First-principles data

| formula | symmetry | case | method | total magnetic moment change ΔM upon vacancy formation [Bohr magnetons] |
|---|---|---|---|---|
| orthorhombic Fe4Ni5Pt3 | No. 47 | neutral vacancy on the iron sublattice | r²SCAN | -2.89 |